Compound  Space group  Case  Method  Remark  Result
zinc-blende SiC  -  Zn_Si defect, 3C polytype, charge 0, spin 1, about C3v symmetry, nucleus: C with 4 Si at 1.89 to 1.90 Å, 2.96 Å from the atom with the most spin, mean of 6 alike  r2SCAN on HSE06 geometries  -  spin density integrated over the atom's Voronoi cell 0.049 electrons
clean anatase TiO₂(101) surface  -  O atom (bonded to H and C, and to Ti of the surface; donating an H bond to O) of intact adsorbed acetylacetone (enol), θ = 0.86 nm⁻²  HSE06 ΔSCF on r2SCAN+rVV10 geometries  not checked against measurements  O 1s XPS chemical shift vs. O bonded to H and C in gaseous acetylacetone 0.66 eV
hydroxylated rutile SnO₂(110) with 4.7 on-top OH and 4.7 bridging OH per square nanometre  -  reaction O-H* + Sn(NEtMe)4 → O-Sn(NEtMe)3* + HNEtMe (first ligand exchange), 1.29 nm² supercell  r2SCAN+rVV10  other bonds change too; sensitive to the slab's thickness  length of the newly formed Sn-O bond in the product 2.04 angstrom
InF₃ (011̄2) surface  -  ligand transfer F* + SiCl4 → Cl* + SiFCl3, which hands Cl to a top In atom (originally bonded to 6 F; already with 1 Cl in place of as many F), 1.17 nm² supercell  r2SCAN+rVV10  other bonds change too; the product has a lower form  zero-point energy correction to the reaction energy, from separated reactants to separated products 0.01 eV
amorphous SiO₂ with 4.1 OH groups/nm²  -  Si atom (in a molecule with no bond to the surface; bonded to O and 3 C) of intact adsorbed SiMe3(OH), θ = 0.69 nm⁻²  r2SCAN ΔSCF on r2SCAN+rVV10 geometries  not checked against measurements; one small patch, and a learned potential made the glass; the surface is metastable, as it has a lower form  core-level Si 2p3/2 binding-energy shift (relative to Si bonded to O and 3 C in gaseous SiMe3(OH)) -0.28 eV; initial-state part of the Si 2p3/2 shift (relative to Si bonded to O and 3 C in gaseous SiMe3(OH)) 0.43 eV; final-state (screening) part of the Si 2p3/2 shift (relative to Si bonded to O and 3 C in gaseous SiMe3(OH)) -0.71 eV
Os  P6₃/mmc, #194  Cd diffusion via vacancies, occupying the Os lattice site, associated with a missing Os atom  PBEsol on r2SCAN geometries  the same calculation in r2SCAN missed its lab check on differences between solutes  activation energy for diffusion including vacancy formation, thermal equilibrium vacancies 6.07 eV; activation energy of diffusion at a fixed vacancy concentration 2.59 eV
gaseous Al(NMe2)3  -  name: tris(dimethylamido)aluminium  binary-encounter-Bethe (BEB) theory on G0W0 levels//ωB97X-D3(BJ)  not checked against measurements  σ_ion (total, electron impact, 70 eV) 29.3 Å²; σ_ion (total, electron impact, 100 eV) 28.3 Å²; σ_ion (total, electron impact, 200 eV) 22.2 Å²; σ_ion (total, electron impact, 500 eV) 12.9 Å²; σ_ion (total, electron impact, 1000 eV) 7.79 Å²
clean silicon (001) 2×1 surface under an equibiaxial in-plane strain of −1.5%  -  neutral Te atom on Si's site, 2.29 nm² supercell  r2SCAN+rVV10  -  avg. Te-host bond length (Te in atomic layer 2) 2.63 angstrom; mean nearest-neighbour Te–host distance in the third atomic layer, between dimer rows 2.66 angstrom; mean Te-host bond distance (Te in the 6th atomic layer) 2.61 angstrom; mean bond length of Te to its host neighbors in the ninth layer 2.62 angstrom
free-standing 6-cation-layer film of hexagonal P-3m1 La₂O₃ with (0001) faces  -  2×2 surface cell of 53 Å² with 1 Lu on La sites in the second cation layer from the surface, unterminated, Miller indices referred to a 3.9 × 3.9 × 6.1 Å cell  r2SCAN on r2SCAN+rVV10 geometries  not checked against measurements  solution energy (taking up bixbyite Lu2O3 and giving off hexagonal La2O3) 0.583 eV per Lu; change in the vacuum level difference across the slab relative to the undoped slab (surface closer to the dopants minus surface farther away) 0.06 eV
SnSSe (S-Sn-Se upward) on SnS₂, AbC AcB stacked heterobilayer  -  anion positions in capital letters, lowest plane first, strained to remove the lattice mismatch  optB86b-vdW  not checked against measurements  calculated E_g 0.71 eV
gas-phase reaction RuCp2 + Si(NH2)4 → Ru(NH2)Cp + Si(NH2)3(cyclo[CHCHCHCHCH])  -  second reactant: a molecular model of an amino group; surface modeled: silicon nitride  transition-state theory with Eckart tunneling on ωB97M-V//ωB97X-D3(BJ)  not checked against measurements; in ωB97M-V at 300 °C it's limited by the products' separation, so only an upper bound; a second search found a slower path, over a saddle  log10 rate constant (cm3 molecule-1 s-1, 200 °C, high-P limit) -44.1; log10 rate constant (cm3 molecule-1 s-1, 300 °C, high-P limit) -37.6; log10 rate constant (cm3 molecule-1 s-1, 400 °C, high-P limit) -33.8
cubic ZnS  -  Ni_Zn defect  HSE06 hybrid DFT  this method missed its lab check on levels  spectral width of the emission at T = 300 K (h⁺ capture, initial q = -1) 0.29 eV